r2SCAN+D3(BJ) run on monoclinic In2Al2S5O [C2, No. 5] finished: ΔE_mix vs. R32 InAlO3 and R32 InAlS3 = 85.97 meV per atom